Calculated properties

According to r2SCAN+rVV10, the etch step (*O)3Si(OSi(CH3)3) + HF(g) + H2O(g) → (*O)2SiF(OSi(CH3)3) + *OH + H2O(g) (HF breaking the Si-O back bond, with H2O as the proton's relay) on amorphous SiO2 terminated by -OSi(CH₃)₃ at 2.1 nm⁻² and -OH at 2.1 nm⁻² (Si center with Si-O distances of 1.59, 1.61, 1.65 and 1.65 Å before reaction, 1.61 Å bond cleaved, 1.45 nm² simulation cell) (remark: not checked against measurements; a better way to the gas may need less; one patch of a glass that a learned potential made; one site of one small amorphous model) has a desorption energy of the gas-phase product of 0.49 eV.
At the HSE06 level, the Lu_{Hf}–Nb_{Hf} pair in monoclinic hafnia (charge -1, spin 1/2, about C1 symmetry, nucleus: Lu with 7 O at 2.15 to 2.34 Å, part of the defect, 3.29 Å from the atom with the most spin) (remark: the isotropic part lacks core polarization) shows an isotropic hyperfine constant a_iso of lutetium-175 of 15.8 MHz and an anisotropic ¹⁷⁵Lu hyperfine constant b (A∥ = a + 2b) of 0.76 MHz.